Computed values

MnIrZn4 (Immm) | PBEsol+DMFT (remark: not the ground state) | long-time d-shell moment in the paramagnet (maximum over sites) 3.325 μ_B | largest unscreened (instantaneous) d-shell local moment 3.476 μ_B
Mo2GaC (R-3m) | PBEsol+DMFT | long-time d-shell moment in the paramagnet (maximum over sites) 0.147 μ_B | largest unscreened (instantaneous) d-shell local moment 1.754 μ_B | quasi-particle mass in units of the bare band mass 1.119
Pt4NiCu5 (P4/mmm), +2% biaxial strain in the (001) plane | PBEsol+DMFT | long-time d-shell moment in the paramagnet (maximum over sites) 0.463 μ_B | largest unscreened (instantaneous) d-shell local moment 1.005 μ_B | quasi-particle mass in units of the bare band mass 1.208
Ir2Ni (P-3m1), +0.75% biaxial strain in the (11-20) plane | PBEsol+DMFT | long-time d-shell moment in the paramagnet (maximum over sites) 0.168 μ_B | largest unscreened (instantaneous) d-shell local moment 1.052 μ_B | quasi-particle mass in units of the bare band mass 1.292
NbFeAs (P-62m) | PBEsol+DMFT (remark: not the ground state) | long-time d-shell moment in the paramagnet (maximum over sites) 0.613 μ_B | largest unscreened (instantaneous) d-shell local moment 1.845 μ_B | quasi-particle mass in units of the bare band mass 1.723
molybdenum dioxide (Pa-3) | PBEsol+DMFT | long-time d-shell moment in the paramagnet (maximum over sites) 1.525 μ_B | largest unscreened (instantaneous) d-shell local moment 2.104 μ_B | quasi-particle mass in units of the bare band mass 4.040
D022 VPt3, +2.4% biaxial strain in the (001) plane | PBEsol+DMFT | long-time d-shell moment in the paramagnet (maximum over sites) 0.595 μ_B | largest unscreened (instantaneous) d-shell local moment 1.952 μ_B | quasi-particle mass in units of the bare band mass 1.333
Cr4Co8Sn3Si (R-3m) | PBEsol+DMFT | long-time d-shell moment in the paramagnet (maximum over sites) 3.287 μ_B | largest unscreened (instantaneous) d-shell local moment 3.571 μ_B